compound  space group  theory  result
Y2ONCl  P3m1  HSE06  calculated smallest valence-to-conduction band separation at the same k-point 4.13 eV
ReAlSi  P4/nmm  r²SCAN+rVV10  crystal density 9.95 g/cm^3; decomposition energy (negative if stable) -129 meV per atom; crystal binding energy relative to isolated atoms 5.98 eV atom⁻¹
Ca4Ga3Si5 (calcium gallium silicide)  Fmm2  r2SCAN  integrated solar absorptance A_sol of an optically flat surface 50 %; LSPR quality factor −ε′/ε″ (λ = 555 nm) 0.00; reflectance R at λ = 555 nm 29 %; light transmittance τv of a layer of thickness 10 nm under daylight illumination 52 %; absolute reflectance anisotropy between polarizations at 555 nm 8 points; median-to-maximum ratio of the plasma frequencies along the three principal axes 0.98
Li7BaZn  Pmm2  r2SCAN  average volume per atom 24.7 A^3/atom